DFT results

RPBE predicts that DB_Si (back-bonded to 1 Ge + 1 O + 1 Si) in the near-interface region of SiO2/Si0.5Ge0.5(001) with Si0.5Ge0.5 strained in plane to Si (0.7 Å into the Si0.5Ge0.5 from interface 2, total charge 0, reaction: Si• + HF → Si-F + H) (remark: one path at one site in one model; the released atom ends up bonded, not free; an end point may not be fully relaxed; the path dips below its start; the path dips below its end; not checked against measurements) has a reaction energy (final less initial state) of -0.99 eV.
rev-vdW-DF2 predicts that solid Fe(C8H13SeSi)(C5H5) (C8H13SeSi has SMILES C[Si](C)(C)[Se]c1ccc[cH-]1) (molecular crystal, space group Pnma, 4 formula units per primitive cell) has a mean Fe-C bond length of 2.035 Å, a shortest intermolecular C-H contact of 2.65 Å, a shortest intermolecular H-H contact of 2.33 Å and a shortest intermolecular Si-H contact of 3.39 Å.
r²SCAN-D4//ωB97X-D3(BJ) predicts that the formation of Ru(SiH2ClO)ClF4 from RuOF4 and SiH2Cl2 via gas-phase addition (remark: not checked against measurements; spin-contaminated; part of the path wasn't followed, so the barrier may be higher) has an activation enthalpy at 298 K (from separated reactants, singlet path) of 96.9 kJ/mol.
LAK on r²SCAN geometries predicts that an O atom (bonded to 1 In and 3 Zn at 1.97 to 2.05 Å) in amorphous In-Zn oxide (In:Zn = 1:2) (defect-free, quenched sample 5) (remark: such values missed their lab check; a learned potential made the glass) has a quadrupole coupling C_Q of ¹⁷O of -3.05 MHz.
r²SCAN ΔSCF on HSE06 geometries gives an O atom (bonded to 2 Si at 1.64 to 1.66 Å with an angle of 142°; 3.2 Å from the defect's centre; at the Si/SiO2 interface at the channel's upper face) at interstitial H (charge -1; 2.8 Å into the amorphous SiO2 from the Si/SiO2 interface at the channel's upper face) in a stack of ZrO2/SiO2/Si(001) (remark: atoms' shifts narrowly missed their lab check; one small model of the interface; atoms move off their sites) a core-level O 1s binding-energy shift (relative to the same atom without the defect) of -0.10 eV.
DFT (r2SCAN) predicts that an O atom (bonded to 1 In and 2 Ga; to 2 In and 2 Ga without the defect; 2.92 Å from the defect) at an O vacancy (charge +2; the missing O was bonded to 2 Ga and 1 Zn; nearest metals Ga at 1.8 Å, Zn at 1.9 Å, Ga at 2.7 Å, Ga at 2.7 Å and Ga at 3.4 Å) in amorphous In-Ga-Zn oxide (In:Ga:Zn = 2:1:1) (remark: such values missed their lab check; a learned potential made the glass) has a quadrupole coupling C_Q of ¹⁷O of -3.13 MHz and a field-gradient asymmetry η of 0.87.
r²SCAN+rVV10 gives the etch step (*Si)3Si• + IF5(g) → (*Si)3SiF + IF4(g) (the dangling bond taking F from IF5) on Si(111) with a monolayer of H (one on each outermost Si atom) (computational cell spanning 1.15 nm² in the surface plane) a zero-point correction to the activation barrier (from the adsorbed state) of -0.03 eV, a zero-point correction to the transition-state energy (relative to the separated reactants) of -0.05 eV, a zero-point correction to the adsorption energy before reaction of -0.03 eV and a zero-point correction to the reaction energy (from the separated reactants to the separated products) of -0.04 eV.
HSE06 ΔSCF gives an Al atom (bonded to 2 F at 1.78 to 1.92 Å and 3 O at 1.78 to 1.83 Å; bonded to the added F; 0.6 Å into the amorphous Al2O3 from the interface) at an O vacancy with added 2 F (charge 0; 0.9 Å into the amorphous Al2O3 from the interface) in a stack of amorphous Al2O3 on (-201) β-Ga2O3 (remark: atoms' shifts narrowly missed their lab check; one small model of the interface; the glass has partly ordered; the frozen core made Al's shifts 12% off in test molecules) a core-level Al 2p binding-energy shift (relative to the mean line inside the amorphous Al2O3 without the defect) of 0.51 eV.
DFT (r2SCAN) gives an In atom (bonded to 6 O; 2.56 Å from the defect) at interstitial H (charge -1; as a hydroxyl; nearest metals Zn at 2.4 Å, In at 2.6 Å, In at 2.6 Å, In at 2.7 Å and In at 2.9 Å) in amorphous In-Zn oxide (In:Zn = 5:1) (remark: not checked against measurements; a learned potential made the glass; metals trap two of the electrons, and in HSE06 such forms are almost never as stable as charge +1; includes a lasting rearrangement of the glass; without the cell's charged background, about 0.2 eV higher per unit of positive charge; with the core hole its sign may differ) an initial-state In 1s binding-energy shift (relative to its element's mean in the defect-free film) of -0.29 eV and an initial-state In 1s binding-energy shift (relative to the same atom without the defect) of -0.47 eV.
DFT (r2SCAN) predicts that potassium interstitial in amorphous TeO2 (Fermi energy at midgap) (remark: not checked against measurements; a learned potential made the glass) has a most stable charge state of 1 e.
DFT (r2SCAN) predicts that an O atom (neighbours Zn at 1.90 Å (which has 4 O), Zn at 1.92 Å (4 O), Zn at 1.99 Å (4 O), In at 2.19 Å (5 O)) in amorphous In-Ga-Zn oxide (In:Ga:Zn = 2:1:3) (defect-free, quenched sample 7) (remark: not checked against measurements; a learned potential made the glass) has an initial-state O 1s binding-energy shift (relative to its element's mean in the defect-free film) of 0.17 eV.
r²SCAN+rVV10//rev-vdW-DF2 gives H loss from Si3H8* to form SiH3SiH2SiH2* and H* on the Si-terminated (111) facet of C54-type TiSi2 already bearing 5.9 I adatoms per nm² (1.36 nm² of surface per periodic cell) (remark: the same calculation in rev-vdW-DF2 missed its lab check on clean surfaces' barriers; the layer has a lower arrangement that the search missed; the layer rearranges into a higher form than its reference, and a lower one may exist; it binds differently on the clean surface) an energy of the transition state less that on the clean surface, both relative to the gas of 0.86 eV.
r²SCAN+rVV10 predicts that the reaction Ru(EtCp)2 → C14H17Ru* + H* (dissociative adsorption) on clean iridium (111) surface (cell cross-section 1.02 nm² parallel to the surface) (remark: this method missed its lab check on barriers; a lower path may exist; other bonds change too; the product has a lower form) has a reverse barrier of 0.65 eV.
r²SCAN+rVV10 on r²SCAN geometries gives cleavage along the (111) plane of aluminum nitride (F-43m) (cleavage between adjacent Al and N planes spaced 1.89 Å apart) (remark: not checked against measurements) a peak traction (in rigid separation, estimated at r2SCAN's peak opening) of 56.6 GPa.
DFT (r2SCAN) predicts that Ag diffusion via vacancies in nickel disilicide (Fm-3m) (from substitutional Ag on the Ni sublattice plus an Ni vacancy, the most stable pair having Ag on an Si site) has a Bader charge of Ag (at the transition state) of -0.23 e, a magnetic moment of Ag (at the transition state) of 0 μB, a relaxation volume (at the transition state) of 14.7 Å³, a shortest Ag-Si distance (at the transition state) of 2.43 Å and a shortest Ag-Ni distance (at the transition state) of 2.44 Å.
DFT (PBEsol) gives a defect pair of substitutional Zr on the Y site and an Y vacancy defect in bixbyite yttria (minimum-energy geometry along the jump path) (remark: a rival form or path lies close; not checked against measurements) a relaxation volume (charge -2, Fermi level at the valence band top) of 3.1 Å³ and a relaxation volume (charge -2, Fermi level at the conduction band bottom) of -5.1 Å³.
LAK on r²SCAN geometries gives a Ga atom (bonded to 4 O at 1.84 to 1.88 Å) (the higher in coupling of 2 such) in a-In-Ga-O (cation ratio In:Ga = 1:5) (pristine, quenched model 6) (remark: such values missed their lab check; a learned potential made the glass) a quadrupole coupling C_Q of ⁷¹Ga of 19.2 MHz.
rev-vdW-DF2 predicts that an adatom of Zn on free-standing monolayer 2H-WS2 has a most stable charge with Fermi level in mid gap of 0.00 e.
DFT (r2SCAN) gives B substituting for Si at the metastable form of the coincidence interface of Si-terminated NiSi2(111) with O-terminated α-quartz SiO2(0001) (substituting for Si on the interface plane, one solute atom per 0.88 nm², matched at 7:4 surface cells, rotated by 19.1°, SiO2 strained by 2.4% and 2.4%) (remark: not checked against measurements; an idealized interface, with no sites tried inside the SiO2; the partner has distorted; the clean interface may be only metastable) a segregation energy from a substitutional site in bulk NiSi2 (negative if bound) of -0.49 eV.
harmonic transition-state theory on rev-vdW-DF2 gives the dissociation of HCO* into CH* and O* on the Si-terminated Mo3Si(110) surface precovered with 17.7 Si atoms/nm² (1.35 nm² of surface per periodic cell) (remark: this method missed its lab check on clean surfaces' barriers; the surface itself rearranges; the search may have missed a lower arrangement of the layer) a log10 of the forward rate constant in s⁻¹ (200 °C) of 9.5, a log10 of the forward rate constant in s⁻¹ (300 °C) of 10.1 and a log10 of the forward rate constant in s⁻¹ (400 °C) of 10.6.
HSE06 at r²SCAN's lattice predicts that Cl on Se's site next to N on Se's site in zinc-blende ZnSe (F-43m) (charge 0, Cs symmetry, local vibrational mode: the 3rd highest of 4, mainly a stretch of Zn-N) has a harmonic wavenumber (64-site cell, one k-point) of 522 cm-1.
HSE06 on r²SCAN geometries predicts that an O atom (bonded to 2 In, 1 Ga and 1 Zn; 2.86 Å from the defect) at interstitial H (charge -1; as a hydroxyl; nearest metals Ga at 2.3 Å, Zn at 2.4 Å, In at 2.7 Å, Zn at 2.8 Å and In at 2.9 Å) in amorphous phase of In-Ga-Zn-O with 5:1:3 cation stoichiometry (remark: such values missed their lab check; a learned potential made the glass; it may ionize in a larger cell; metals trap two of the electrons, and in HSE06 such forms are almost never as stable as charge +1; includes a lasting rearrangement of the glass) has a quadrupole coupling C_Q of ¹⁷O of 3.51 MHz.
DFT (r2SCAN) gives an O atom (bonded to 3 Ga; 2.71 Å from the defect) at an O vacancy holding two H (charge 0; as two H on metals; the missing O was bonded to 3 Ga; nearest metals Ga at 1.7 Å, Ga at 1.9 Å, Ga at 2.0 Å, Ga at 3.2 Å and Zn at 3.2 Å) in a-Ga-Zn-O (cation ratio Ga:Zn = 5:1) (remark: such values missed their lab check; a learned potential made the glass; includes a lasting rearrangement of the glass) a quadrupole coupling C_Q of ¹⁷O of 5.61 MHz and a field-gradient asymmetry η of 0.20.
DFT (r2SCAN) predicts that ZnSe (F-43m) with 6.25% of the Se atoms replaced by I (1.4×10²¹ cm⁻³) (periodically repeated neutral dopants, lattice constants fixed at the undoped r2SCAN values) (remark: not checked against measurements; rough, as the carriers share unlike valleys) has a mean linear lattice strain if the cell were freed of 1.113 %, a linear lattice strain per dopant density of 8.10 Å³ and a calculated change in the band gap from the dopants' lattice strain alone of -0.143 eV.
HSE06-D3(BJ)//r²SCAN+rVV10 predicts that the reaction O-SiH2(NHtBu)* + OH → O-SiH(NHtBu)(OH)* + H (ligand's substitution by a radical; following O-H* + SiH2(NHtBu)2 → O-SiH2(NHtBu)* + tBuNH2; the grafted Si is bonded to one O of the surface) on α-cristobalite SiO2(101) terminated by 4.9 non-geminal single silanol groups per nm² (cell cross-section 1.63 nm² parallel to the surface) (remark: not checked against measurements) has a reaction energy (from the separated reactants to the separated products, at the best site found) of -1.92 eV.
DFT (r2SCAN) predicts that GaAlAs2 (P-4m2) with Zn on 12.5% of the Ga sites (1.4×10²¹ cm⁻³) (ordered alloy, periodic array of neutral dopants, at the undoped r2SCAN lattice) (remark: the same calculation in HSE06 missed its lab check) has a change from spin-orbit coupling in the optical effective mass (undoped host with as many holes in rigid bands) of 19 %.
hybrid DFT (HSE06) gives oxygen interstitial near the interface between orthorhombic Hf0.5Zr0.5O2(100) and amorphous SiO2 (0.8 Å into amorphous SiO2 from interface 2, bonded to 1 O + 1 Si at charge +2 and to 1 Hf + 2 Si at charge -2) (remark: one site in one model; its rebonding leaves an atom further out short of a bond) a net spin moment (charge state +2) of 0.00 μB, a length of the O atom's shortest bond, to O (charge state +2) of 1.395 Å and an intrinsic atomic orbital (IAO) charge of the O atom (charge state +2) of -0.45 e.
rev-vdW-DF2 gives HCOO adsorbed on Ru(0001) precovered with 1.3 dmbd per nm² (1.59 nm² cell, dmbd: 2,3-dimethylbutadiene) (remark: this method missed its lab check on clean surfaces) a formation energy (against H2O(g), CH4(g) and H2(g)) of 0.60 eV.
PBE0-D3(BJ)//ωB97X-D3(BJ) gives the product-side complex on the gas-phase ligand-exchange pathway from TiH3F + SiH4 to TiH4 + SiH3F (in the singlet electronic state) (remark: not checked against measurements) an enthalpy at 298 K relative to the separated reactants of 42.7 kJ/mol.
r²SCAN on r²SCAN+rVV10 geometries predicts that a C atom (bonded to H and 2 C, and to Hf of the surface; one of 3 alike) of intact adsorbed MgCp2 on clean monoclinic HfO2(-111) surface (at a coverage of 0.76/nm²) (remark: partly dissociated, with a bond stretched by over 18%) has a Bader charge of C (ground state) of -0.26 e, a Bader charge of C (with the core hole, counting its charge) of -1.32 e, an adsorbate's gain of Bader electrons with the core hole (which overstates the charge transfer) of 0.21 and a range of the initial-state C 1s shifts over the like atoms (highest less lowest) of 0.26 eV.
HSE06 on r²SCAN geometries predicts that an O atom (bonded to 1 Ga and 2 Zn; to 1 In, 1 Ga and 2 Zn without the defect; 3.14 Å from the defect) at interstitial H (charge -1; as a hydroxyl; nearest metals Ga at 2.3 Å, Zn at 2.5 Å, In at 2.6 Å, Ga at 3.1 Å and In at 3.1 Å) in amorphous phase of In-Ga-Zn-O with 2:3:1 cation stoichiometry (remark: such values missed their lab check; a learned potential made the glass; metals trap two of the electrons, and in HSE06 such forms are almost never as stable as charge +1; includes a lasting rearrangement of the glass; the sign means little, as η is near 1) has a quadrupole coupling C_Q of ¹⁷O of 4.02 MHz.
DFT (r2SCAN) predicts that the Ir interstitial in rhodium silicide (Pnma) (remark: not checked against measurements; it pushes an atom of Rh off its site) has a solution energy (against bulk Ir) of 2.88 eV.